- CoCu3In4 (P3m1): DFT (PBEsol) volume 18 Å³/atom
- monoclinic Pd2GeBi (Cm), +0.5% uniaxial strain along [100]: PET-MAD-S 1.6 (machine-learned potential) volume 19 Å³/atom